Calculated properties

## ScCdAlO4 (scandium cadmium aluminum oxide) [R3m], on the lattice of ScZnAlO4
HSE12s results
calculated direct gap E_g,dir: 4.504 eV

## AlSb [F-43m], +1% uniaxial strain along [110]
DFT-r2SCAN results
energy relative to the unstrained structure: 0.777 meV per atom
uniaxial stress (+ tensile, − compressive): 0.836 GPa

## ordered Sn0.125Si0.875 [Cm], +1.6% biaxial strain in the (001) plane, other dimensions held
GFN1-xTB (tight binding) results
lowest q = 0 optical phonon frequency ν_opt (minus sign if imaginary): 62.86 cm-1

## BaHfN2 (barium hafnium nitride) [P4/nmm]
DFT-r2SCAN results
remark: without LO-TO splitting
highest phonon wavenumber at q = 0 (without LO–TO splitting): 717 cm-1

## I3PZn3 [Pm], -2.4% uniaxial strain along [100]
DFT-r2SCAN results
lowest q = 0 optical phonon frequency ν_opt (minus sign if imaginary): 37.63 cm-1
mean high-frequency relative permittivity: 5.426
isotropically averaged refractive index n(λ → ∞): 2.329

## HfNb2Au9 [P-3m1], on the lattice of Nb2VAu9
TM results
remark: doubtful: a missing or small moment may come from starting with too little spin, or none
DOS near E_F (about ±0.4 eV): 1.387 states/eV per atom

## Hf-Ti-Pt compound Hf2TiPt9 [P-3m1]
MACE-MPA-0 (machine-learned potential) results
heat of formation: -1.0 eV/atom

## Fe4Pt5 [I4/mmm]
EAM (force field) results
remark: doubtful: the cell is unstable against strain in DFT
bulk modulus B_0: 220 GPa

## Hf-Fe compound HfFe5 [F-43m]
DFT (LDA) results
remark: doubtful: it includes the strain energy of another functional's geometry
heat of formation: -0.1 eV/atom

## La-Pt compound LaPt3 [Pm-3m], on the lattice of LaSn3
rSCAN results
DOS near E_F (about ±0.2 eV): 0.683 states/eV per atom

## CCaFO3Rb [P-6m2]
vdW-DF3-opt2 results
remark: doubtful
hole effective mass (harmonic mean over directions): 1.546 m₀

## Fe-Ir-Rh compound FeIr2Rh [I-4m2]
LAK results
remark: doubtful: it includes the strain energy of another functional's geometry
heat of formation: -0.1 eV/atom

## Zr2In [P63/mmc]
GAM results
cell volume per atom: 23 Å^3/atom

## W4AlGe (tungsten aluminum germanide) [I422]
WC results
calculated band gap E_g: 0.0 eV

## Cd2Si [Fm-3m]
DFT (LDA) results
cell volume per atom: 21 Å^3/atom

## Ba-Ca-Mg compound BaCa4Mg [P4/mmm]
DFT-PBEsol results
cell volume per atom: 40 Å^3/atom